DFT results

At the r2SCAN+rVV10//rev-vdW-DF2 level, the reaction Zr(N(CH3)2)4* + H* → Zr(N(CH3)2)3* + HN(CH3)2* on Si-terminated ZrSi2(021) (axes c < a < b) (remark: this method puts whole depositions too far uphill) shows a reaction energy E_rxn, non-interacting separate adsorbates of -0.06 eV.
According to r2SCAN+rVV10//rev-vdW-DF2, the elementary step SiHCl3* → SiHCl2* + Cl* on the Ni-terminated (100) surface of δ-Ni2Si (axes b < a < c) (remark: not checked against measurements) has a reaction energy E_rxn, non-interacting separate adsorbates of -0.83 eV.
According to HSE06-D3(BJ)//r2SCAN+rVV10 with a ωB97M-V cluster correction, the etch step (*Si)(*SiF)2SiF + H(g) → (*SiF)2SiHF + *Si• (H• breaking the Si-Si back bond) on F-covered Si(110) with one adatom bound to each topmost Si (A_cell = 1.25 nm²) (remark: not checked against measurements) has a relative energy of the product (separated reactants = 0) of -0.93 eV.
At the optB88-vdW//rev-vdW-DF2 level, the step H2* + F* → HF* + H* on Mo(110) with a preadsorbed F coverage of 7.1 nm⁻² (slab cell with a surface area of 1.12 nm²) (remark: not checked against measurements; the layer rearranges into a higher form than its reference, and a lower one may exist; an adsorbed state may be short-lived) shows a reaction energy E_rxn, non-interacting separate adsorbates of 0.38 eV.
According to ωB97M-V//r2SCAN+rVV10, the reaction [C2H5O]* + Mo(NtBu)2(NMe2)2 → NMe2* + [C2H5O]Mo(NtBu)2(NMe2) (Mo(NtBu)2(NMe2)2 = bis(tert-butylimido)bis(dimethylamido)molybdenum) at a full inhibitor layer of ethanol (bound by EtOH + OH* → C2H5O* + H2O; 5.4 per nm²) on amorphous Al2O3 with 7.2 OH per nm² (1.11 nm² cell) (remark: not checked against measurements; one patch of a glass that a learned potential made; the slab has a lower form) has an E(separated products) − E(separated reactants) of 1.35 eV.
At the rev-vdW-DF2//r2SCAN+rVV10 level, the reaction benzaldehyde → C7H5O* + H* (by C-H scission) on pristine Cu(111) (in-plane cell area 0.88 nm²) (remark: not checked against measurements) shows a final-state energy with products adsorbed, relative to reactants at infinite separation of -0.04 eV.
At the rev-vdW-DF2//r2SCAN+rVV10 level, the reaction O-H* + Hf(NMe2)4 → O-Hf(NMe2)3* + HNMe2 (Hf(NMe2)4 = tetrakis(dimethylamido)hafnium) at a full inhibitor layer of butylphosphonic acid (bound by BuPO3H2 + OH* → PC4H10O3* + H2O; 3.3 per nm²) on amorphous HfO2 with 6.7 OH per nm² (1.19 nm² cell) (remark: not checked against measurements; one patch of a glass that a learned potential made) shows a final-state energy with products adsorbed, relative to reactants at infinite separation of 1.62 eV and an E(separated products) − E(separated reactants) of 0.36 eV.
According to optB88-vdW//rev-vdW-DF2, dissociation of adsorbed TiF into adsorbed Ti and adsorbed F on N/Ti-terminated TiN(100) (remark: this method puts whole depositions too far uphill) has a reaction energy E_rxn, non-interacting separate adsorbates of 1.02 eV.
At the ωB97M-V//r2SCAN+rVV10 level, the reaction O-H* + SiH(NMe2)3 → O-SiH(NMe2)2* + HNMe2 (SiH(NMe2)3 = tris(dimethylamino)silane) at a full inhibitor layer of (dimethylamino)trimethylsilane (bound by SiMe3(NMe2) + H* → SiC3H9* + C2H7N; 2.8 per nm²), less one molecule per cell, on a-SiO2 slab with 4.1 surface OH per nm² (in-plane cell area 1.45 nm²) (remark: not checked against measurements; one patch of a glass that a learned potential made; the by-product is still bonded; the slab has a lower form) shows an energy of the intermediate complex still containing the by-product with respect to the isolated reactants of -0.15 eV.
At the r2SCAN+rVV10 level, the ligand transfer O* + Hhfac → O-H* + hfac*, which hands hfac to a top Co atom (originally bonded to 5 O) on clean CoO(100) slab (1.42 nm² slab cell) (remark: not checked against measurements; a structure isn't fully relaxed) shows an energy of reaction, separated reactants to product of -2.07 eV.
At the RPBE//rev-vdW-DF2 level, CH3NH* → CH2NH* + H* on the Si-terminated NiSi2(111) surface (remark: not checked against measurements) shows a reaction energy E_rxn, non-interacting separate adsorbates of 0.75 eV.
According to optB88-vdW//rev-vdW-DF2, the decomposition step of surface-bound cyclic CCH2CH2CHCHCHCH2CH to cyclic CCCH2CH2CHCHCHCH2 plus adsorbed H on Rh(211) (remark: not checked against measurements) has a reaction energy E_rxn, non-interacting separate adsorbates of -0.51 eV.
At the rev-vdW-DF2 level, CH3C(CH2)O* + O* -> CH3C(CH)O* + OH* on Ru (0001) (remark: not checked against measurements) shows a reaction energy E_rxn, non-interacting separate adsorbates of 0.38 eV.
According to rev-vdW-DF2, breakdown of CCC already adsorbed on Al-terminated Al3Ta(110) into C2* and adsorbed C (remark: not checked against measurements) has a reaction energy E_rxn, non-interacting separate adsorbates of 2.12 eV.
At the optB88-vdW//r2SCAN+rVV10 level, the reaction C5H13O3Si* + H* → C5H14O3Si at a full inhibitor layer of trimethoxy(propyl)silane (bound by Si(nPr)(OMe)3 + H* → SiC5H13O2* + CH4O; 1.6 per nm²) on a-Ta2O5 slab with 4.7 surface OH per nm² (in-plane cell area 1.27 nm²) (remark: r2SCAN+rVV10 missed its lab check on layers' densities and losses; one patch of a glass that a learned potential made; other bonds change too; the slab has a lower form) shows a reaction energy ΔE, products in the adsorbed state of 0.55 eV, a reaction energy including product desorption of 2.57 eV and a gaseous product desorption energy of 2.02 eV.
At the RPBE//rev-vdW-DF2 level, the SiH_ads → H_ads + Si_ads step on the Si-terminated Mo5Si3(110) surface (remark: not checked against measurements) shows a reaction energy E_rxn, non-interacting separate adsorbates of -0.04 eV.
According to r2SCAN+rVV10//rev-vdW-DF2, the reaction BH2OCH(CH2N(CH3)2)(CH3)* → dmap* + BH2* on Ni(111) (dmap: 1-dimethylamino-2-propoxide) (remark: not checked against measurements) has a reaction energy E_rxn, non-interacting separate adsorbates of 0.16 eV.
At the optB88-vdW//rev-vdW-DF2 level, the surface reaction WOCl4(ads) + SiCl3(ads) → WOCl3(ads) + SiCl4(ads) on Si-terminated tetragonal WSi2(112) (remark: this method puts whole depositions too far uphill; the surface itself rearranges) shows a reaction energy E_rxn, non-interacting separate adsorbates of 0.43 eV.
According to rev-vdW-DF2, SiCl3 loss from the ring (cyclo[CH(SiCl3)CHCHCHCH]* → (Cp)* + SiCl3*) on the Si-terminated (011) face of IrSi with axes b < a < c (remark: not checked against measurements) has a reaction energy E_rxn, non-interacting separate adsorbates of -0.64 eV.
At the RPBE//rev-vdW-DF2 level, the reaction of adsorbed Si3H8 with adsorbed I to form adsorbed SiH3SiH2SiH2 and adsorbed HI on the Si-terminated (10-12) facet of NbSi2 (remark: not checked against measurements) shows a reaction energy E_rxn, non-interacting separate adsorbates of 0.84 eV.
According to RPBE//rev-vdW-DF2, CH3C(ads) → CH2C(ads) + H(ads) on the W(110) surface (remark: not checked against measurements) has a reaction energy E_rxn, non-interacting separate adsorbates of 0.13 eV.
According to optB88-vdW//rev-vdW-DF2, the dissociation of adsorbed CH3CH(CH2)CH3 into adsorbed CH3C(CH2)CH3 and H on the Al/Co-terminated CoAl(110) surface (remark: not checked against measurements) has a reaction energy E_rxn, non-interacting separate adsorbates of -0.54 eV.
At the rev-vdW-DF2 level, the dissociation of adsorbed Ni(CH2CHCH2) into adsorbed Ni(CH2CHCH) and H on the Ni/Si-terminated NiSi(111) surface (remark: this method puts whole depositions too far uphill) shows a reaction energy E_rxn, non-interacting separate adsorbates of -0.17 eV.
At the rev-vdW-DF2 level, the reaction Ti(CH3CH(CH3)O)* + H* → Ti* + CH3CH(CH3)OH* on Al-terminated Al3Ti(110) (remark: this method puts whole depositions too far uphill) shows a reaction energy E_rxn, non-interacting separate adsorbates of 1.53 eV.
According to rev-vdW-DF2, the reaction SiH2Cl2* → SiHCl2* + H* on Si-terminated C54-TiSi2(111) precovered with 10.3 Cl per nm² (1.36 nm² cell) (remark: not checked against measurements; the surface itself rearranges; the layer rearranges into a lower form than its reference; an adsorbed state may be short-lived; the layer rearranges into a higher form than its reference, and a lower one may exist; the layer has a lower arrangement that the search missed; may include a further rebuilding of the surface) has a reaction energy E_rxn, non-interacting separate adsorbates of -0.17 eV.
According to optB88-vdW//rev-vdW-DF2, the reaction MoH2(Cp)* → MoH(Cp)* + H* on Si-terminated Mo3Si(110) (remark: this method puts whole depositions too far uphill) has a reaction energy E_rxn, non-interacting separate adsorbates of -0.02 eV.
According to rev-vdW-DF2, the conversion of adsorbed Mo(NH2)F6 to adsorbed Mo(HF)(NH)F5 on Mo/N-terminated β-Mo2N(001) (remark: this method puts whole depositions too far uphill; a bond is so stretched that an adsorbate may be little more than its pieces) has a reaction energy E_rxn, non-interacting separate adsorbates of 0.68 eV.
According to RPBE//rev-vdW-DF2, the reaction Al(CH3)2Cl* + RhCl(CO)2* → Al(CH3)2Cl2* + Rh(CO)2* on Al/Rh-terminated RhAl(110) (remark: this method puts whole depositions too far uphill) has a reaction energy E_rxn, non-interacting separate adsorbates of -0.56 eV.
At the RPBE//rev-vdW-DF2 level, cyclo[CH(SiI2)CHCHCHCH]_ads → Cp_ads + SiI2_ads on the Si-terminated (011) facet of RhSi (MnP prototype, cell axes b < a < c) (remark: not checked against measurements) shows a reaction energy E_rxn, non-interacting separate adsorbates of 0.27 eV.
According to rev-vdW-DF2, Al(C2H5)2* → Al(C2H5)* + C2H5* on Al-terminated RuAl(100) (remark: this method puts whole depositions too far uphill) has a reaction energy E_rxn, non-interacting separate adsorbates of 0.24 eV.
At the rev-vdW-DF2 level, SiH3SiH2SiH2* → SiH2SiH2* + SiH3* on the Si-terminated TiSi(210) surface (b < c < a) (remark: not checked against measurements; an adsorbate has partly split) shows a reaction energy E_rxn, non-interacting separate adsorbates of -0.28 eV.
According to rev-vdW-DF2, SiHOH* → OH* + SiH* on Si-terminated tetragonal MoSi2(112) (remark: not checked against measurements; the surface itself rearranges) has a reaction energy E_rxn, non-interacting separate adsorbates of -0.31 eV.